{"formula": "chalcopyrite GaAgS₂", "sg": "I4̄2d", "case": "+2.4% biaxial strain in the (100) plane", "xc": "HSE06 hybrid DFT", "mean electron mass [electron masses]": 0.19}